Compound, Symmetry, Case, Functional, Mean lattice thermal conductivity at 300 K by the Boltzmann equation in a learned potential [W/(m K)], Lattice thermal conductivity in its best direction at 300 K by the Boltzmann equation in a learned potential [W/(m K)], Lattice thermal conductivity in its worst direction at 300 K by the Boltzmann equation in a learned potential [W/(m K)], Ratio of the best direction's lattice thermal conductivity to the worst's at 300 K by the Boltzmann equation in a learned potential, Mean lattice thermal conductivity with one isotope of each element at 300 K by the Boltzmann equation in a learned potential [W/(m K)], "Mean width of the phonons, as a share of their frequency, at 300 K by the Boltzmann equation in a learned potential [%]"
Ac₂GaO₆Rh, R3̄, temperature: 300, Boltzmann equation in PET-MAD (on a structure that the potential relaxed and DFT didn't), 2.10, 2.40, 2.00, 1.20, 2.20, 5.2
CaHf₂O₆Pd, Cmmm, temperature: 300, "Boltzmann equation in PET-MAD, on a structure that the potential relaxed and DFT didn't", 6.90, 9.40, 4.52, 2.08, 6.94, 3.1